At the PET-OMat-S (machine-learned potential) level, In4GaAlP6 (Pm) shows a longitudinal sound speed in the polycrystalline material of 5.149 km/s, a polycrystalline shear wave velocity of 2.893 km/s and a Debye temperature from elastic constants of 330.3 K.